Computed values

Compound, Space group, Method, Result
LaTaNbGe₂, I4̄m2, r²SCAN, wavelength of the dip in reflectivity 450 nm; minimum reflectance of the dip 47 %
Hf₂V₃Ga, R3̄m, r²SCAN, bulk elastic modulus 115 GPa